TlAuI2 (C2/m) (+1% [001] uniaxial strain) was studied in r2SCAN meta-GGA, where its length of lattice vector b equals 6.181 Å, its cell parameter along the c axis equals 6.434 Å, its density ρ equals 6.442 g/cm3, its average nearest-neighbor distance ⟨dNN⟩ equals 2.737 Å, its shortest bond length from I to its first coordination sphere equals 2.576 Å and its longest I–neighbour distance in the first coordination sphere equals 2.576 Å.

WAl (P4/nmm) was studied in HSE06 hybrid DFT, where its average DOS within approximately ±0.4 eV of the Fermi level equals 0.334 states/eV per atom.

Zn2HgTe3 (I212121) was studied in MACE-MPA-0 (machine-learned potential) (remark: without LO-TO splitting), where its highest optical phonon frequency at Γ equals 171 cm^-1.

Within r²SCAN+rVV10+SOC, IrZnCuGa (F-43m) is found to have a calculated band-gap energy of 0.00 eV.

TaNb2Co6Cu3 (Immm) was studied in HSE06 hybrid DFT, where its formation enthalpy equals 0.23 eV per atom.

Sr2PdLiN (P4/mmm) was studied in HSE12 (remark: without LO-TO splitting), where its highest optical phonon frequency at Γ equals 548 cm^-1.

Within DFT-LDA, wurtzite BSb is found to have a calculated direct gap Eg,dir of 1.490 eV.

Cd2MnS3 (P63mc) (ε_biax = +3% in the (11-20) plane) was studied in r²SCAN+rVV10 (remark: not the ground state), where its calculated band-gap energy equals 0.86 eV.

Within HSE06 hybrid DFT, TiNbWAl (P4mm) (at 2.5 GPa) is found to have a cell volume per atom of 16.1 Å3/atom.

Within DFT (PBEsol), Be5SSe4 (R3m) is found to have a softest optical mode frequency at q = 0 (negative if unstable) of 66.63 cm^-1, an average electronic part of the relative permittivity of 5.979, an isotropically averaged refractive index n(λ → ∞) of 2.445 and a birefringence (ne − no) of -0.005.

Hf6Nb2MoIn3 (Cmmm) was studied in PET-OMat-S (machine-learned potential) (remark: without LO-TO splitting), where its highest optical phonon frequency at Γ equals 183 cm^-1.

Within HSE06 hybrid DFT, Cd2Zn2S3Te (Amm2) (4 GPa) is found to have a calculated band-gap energy of 1.19 eV.

Within r2SCAN meta-GGA, Hf3TiCN3 (P3m1) is found to have a calculated band-gap energy of 0.00 eV.

Within RPA@r²SCAN, ZnAl2SnN4 (I-4) is found to have a formation enthalpy of -0.84 eV per atom.

CsBeAs (P4/nmm) was studied in DFT (PBEsol) (remark: doubtful: two programs disagree under PBEsol), where its νH equals 0.105.

Within evGW@r²SCAN, Sc3GaAl2N6 (P3m1) (using the In3GaAl2N6 cell parameters) is found to have a calculated band-gap energy of 4.54 eV.